Calculated properties

Fe3/Ti(0001), most favorable lying-down configuration / GGA-PBEsol (remark: the program warned about an electronic state; the slab's magnetism may be an artefact; its magnetic state differs between methods) / minimum Fe–Fe distance within the cluster 2.44 Å / minimum distance to surface Ti atoms 2.24 Å / Hirshfeld net spin population N↑ − N↓ of the cluster 5.0 Bohr magnetons / E_adh (vs. isolated cluster at its as-adsorbed geometry, positive if bound) 10.36 eV
Fe_5/α-cristobalite SiO₂(101) with 4.9 single Si–OH groups per nm², most favorable lying-down configuration / r2SCAN+rVV10 (remark: may include a change of the surface itself; the flat form may be barely stable, or a saddle; the flat form isn't level) / minimum Fe–Fe distance within the cluster 2.20 Å / minimum distance to surface O atoms 2.06 Å / cluster charge by Bader (QTAIM) partitioning 0.59 e / Hirshfeld net spin population N↑ − N↓ of the cluster 14.0 Bohr magnetons / E_adh (vs. isolated cluster at its as-adsorbed geometry, positive if bound) 0.79 eV